## Nb2TiSnS8 in P-1
vdW-DF2 results
remark: doubtful: the cell and its end members may not have kept one structure
energy of mixing from NbSnS4 and NbTiS4 in the C2/m structure: 18.89 meV/atom